Compound	Space group	System	Functional	Remark	Result
C6NH6Br3	P2_1/m	-	HSE06@PBE	-	theoretical largest energy gap near the Fermi level 4.508 eV; theoretical E_LUMO − E_HOMO 4.508 eV
K2CaSnO4	P2/m	neutral Ca on the Sn site, 32-atom cell, from the pure elements	r²SCAN	-	formation energy 1.4 eV
Ag2HgGeTe4	I-42m	(100) slab, 12.7 Å film	PET-OMAD-S+D3(BJ) (machine-learned potential)	-	surface energy per unit area 0.6 J/m2
FePtNi2	I4/mmm	(100) slab, 7.3 Å film	r²SCAN	doubtful: it includes the strain energy of another functional's geometry	surface energy per unit area 2.3 J/m2
MoRh2	Pnma	(100) slab, 7.1 Å film	GGA-PBEsol	-	electron work function 4.8 eV
Zr4NbGa3	I4/mcm	Ta incorporated on the Zr sublattice, 12.5% Ta	DFT-LDA	-	DOS within ~0.4 eV of EF 0.926 states/eV per atom
CdZnO2	Pna2_1	(010) slab, 6.9 Å film	HSE	-	CBM depth below vacuum 4.3 eV
MgPtTe	F-43m	I incorporated on the Te sublattice, 1 in 8	GGA-PBEsol	-	energy of substitution 1.2 eV